Simulation summary

crystal; symmetry; functional; DOS within ~0.4 eV of E_F [states/eV per atom]
tetragonal zinc cadmium oxide (ZnCdO2); P4/mmm; r2SCAN meta-GGA; 0.020